Formula & Symmetry & Method & Magnetic moment per atom [μB per atom] \\
\hline
tetragonal KRh2Sb2 & No. 139 & r2SCAN+rVV10 & 0.00 \\
MoReB2 & Amm2 & r2SCAN meta-GGA & 0.00 \\
tetragonal Bi2C2O10S & No. 113 & r2SCAN meta-GGA & 0.00 \\
tetragonal S3SnTl4 & No. 108 & r2SCAN meta-GGA & 0.00 \\